DFT results

crystal; space group; case; expt.; functional; remark; static k value
SrTa2O6; P-31m; -; SrTa2O6 (phase not stated): static permittivity 110; r2SCAN; -; 17
NbK2SbO6; Fm-3m; -; -; PBEsol; -; 22
GaInZn4O7; P63/mmc; -1.2% isotropic strain within the (11-20) plane; -; PBEsol; doubtful; 11
Cd4MgS5; I-4m2; -; -; PBEsol; -; 9
AlGaCaSe4; Cmcm; -; -; PBEsol; doubtful; 11
GaIn3O6; Cmc21; under 12 GPa; -; PBEsol; doubtful; 14
InHg2KSe4; I222; under +1.5% shear between [100] and [010]; -; r2SCAN; -; 9
Ca4AsSeSCl; I-4m2; -; -; PBEsol; doubtful; 13
cotunnite HfO2; Pnma; +1.2% isotropic strain within the (001) plane; HfO2 (phase not stated): static permittivity 25 (gate dielectric); PBEsol; -; 29
CdSnGeZnS4; Pm; -; -; PBEsol; doubtful; 23
SnSbO2I; I4mm; -; -; PBEsol; -; 66
TaCsO3; R-3; -; -; PBEsol; -; 10